Simulation summary

Crystal  Symmetry  System  Functional  Remark  Result
HfZr2TaSe8  C2/m, #12  neutral interstitial Zr, pure-element reservoirs, 24-atom supercell  optB86b-vdW  doubtful: it includes the strain energy of another functional's geometry  formation energy E_f -1.73 eV
(11-20)-oriented Ti3Pt2NiSi3 surface  P3m1, #156  t_film = 6.1 Å  r²SCAN+rVV10  -  calculated energy band gap 0.00 eV
orthorhombic BeSiN2  Pna21  Se substituting for N (site 2 of 2), 1 in 32  r²SCAN0  -  calculated largest energy gap near the Fermi level 3.435 eV; calculated electronic gap between occupied and empty levels 3.372 eV; total magnetic moment per cell 1 μ_B; largest atomic spin magnetic moment 0.158 μ_B
Ba2SrMg  P4mm  (110) surface, 6.0 Å film  DFT-PBEsol  -  density of states within about 0.2 eV of the Fermi energy 1.290 states/eV per atom
epsilon-titanium monoxide  -  Ag on the Ti site (3-fold site), 1 in every 18 substituted  DFT-r2SCAN  -  substitutional energy 5.09 eV
BaZnCr2O8  R-3, #148  neutral antisite Zn on the Cr sublattice, 36 atoms/cell  DFT-HSE06  doubtful: a label or description may not fit the structure that was computed  average nearest-neighbor outward relaxation at the defect site 0.191 angstrom
Sn3Si4C3  P1, #1  neutral interstitial O atom, pure-element reservoirs, 30-atom supercell  SevenNet-l3i5 (machine-learned potential)  -  formation energy E_f -2.99 eV
CsAuSe2S  C2/c, #15  neutral Se-site vacancy, pure-element reservoirs, 30-atom supercell  DFT-PBEsol  -  formation energy E_f 0.23 eV
(110)-oriented Pt5PdCu4 surface  P4/mmm, #123  t_film = 7.7 Å  DFT-r2SCAN  -  calculated energy band gap 0.00 eV
PtSeTe  P21/m, #11  -  MVS  -  density of states within about 0.4 eV of the Fermi energy 0.287 states/eV per atom
ordered HgGe0.5Si0.5P2  I-4, #82  -  BEEF-vdW  -  calculated energy band gap 0.43 eV
(001)-oriented Tl2RuCl2Br4 surface  C2/m, #12  t_film = 5.8 Å  DFT-HSE06  doubtful: this k-mesh is coarse for a metal  ionisation energy 6.94 eV
Ru8CoRhNi6  Cm, #8  -  DFT-PBEsol  -  calculated energy band gap 0.00 eV
(100)-oriented CsNaSb surface  I4/mmm, #139  t_film = 10.9 Å  DFT-PBEsol  -  electron work function 2.48 eV
4H-niobium diselenide  P-6m2, #187  -  r²SCAN+D3(BJ)  -  density of states within about 0.4 eV of the Fermi energy 0.723 states/eV per atom
Hf4Nb2TiC7  Imm2, #44  N on the C site (site 3 of 7), 1 in every 14 substituted  DFT-r2SCAN  -  substitutional energy -1.97 eV
Fe3Pt2  -  film, in (001) orientation,, ≈9-Å-thick layer, film plane {100} in the underlying cubic frame  DFT-PBEsol  -  density of states within about 0.2 eV of the Fermi energy 0.949 states/eV per atom; near-E_F spin polarization -59.86 %; largest atomic spin magnetic moment 2.925 μ_B
Ca5S4Se  C2/m  (010) surface, 6.0 Å film  HSE12s  -  calculated energy band gap 2.25 eV
Cr23C6  Fm-3m  Cd substituting for Cr (4-fold site), 1 in 23  DFT-HSE06  -  substitutional energy 0.97 eV
Y8C3NS4  R-3m, #166  neutral S-site vacancy (site 1 of 2), 32 atoms/cell  DFT-r2SCAN  -  average nearest-neighbor outward relaxation at the defect site -0.003 angstrom; maximum host-atom displacement 0.037 angstrom
barium stannate  Imma, #74  Rb on the Ba site, 1 in every 6 substituted  optB86b-vdW  doubtful: it includes the strain energy of another functional's geometry  substitutional energy 4.65 eV
ScGe3  Cmcm, #63  neutral Ge-site vacancy (site 2 of 3), 32 atoms/cell  DFT-HSE06  -  density of states within about 0.4 eV of the Fermi energy 0.317 states/eV per atom
In6TaVO8  Pmm2  -  DFT-HSE06  -  calculated energy band gap 1.88 eV
ScInTe2  R-3m, #166  -  PET-MAD-S 1.6 (machine-learned potential)  -  lowest Γ-point phonon frequency excluding acoustic modes (imaginary reported as negative) 53.70 cm-1
(100)-oriented Rh7In3 surface  C2/m, #12  t_film = 13.7 Å  DFT-r2SCAN  -  electron work function 4.66 eV
Cd2Zn4S3Se3  P3m1, #156  neutral Zn-site vacancy (site 4 of 4), 48 atoms/cell  optB88-vdW  -  total magnetic moment per cell 0.004 μ_B; largest atomic spin magnetic moment 0.001 μ_B
La7YCo3  P3, #143  -  DFT-PBEsol  -  density of states within about 0.4 eV of the Fermi energy 1.182 states/eV per atom
LaSc3Al8  Cm, #8  Ti on the Sc site (next to 12 Al, 3 La and 1 Sc), 1 in every 9 substituted  r²SCAN+SOC  -  substitutional energy 0.89 eV
(001)-oriented Hf6Fe5Co surface  Immm, #71  t_film = 19.8 Å  DFT-PBEsol  -  calculated energy band gap 0.00 eV
LaYTa2O8  C2  Zr substituting for Ta (site 1 of 2), 1 in 4  DFT-r2SCAN  -  calculated largest energy gap near the Fermi level 4.428 eV; calculated electronic gap between occupied and empty levels 0.000 eV
η-AuSn4  Ccce  (010) surface, 5.9 Å film  DFT-r2SCAN  doubtful  density of states within about 0.2 eV of the Fermi energy 0.460 states/eV per atom
(110)-oriented ScZrZn2 surface  P4/mmm, #123  t_film = 11.5 Å  DFT-HSE06  -  electron work function 3.92 eV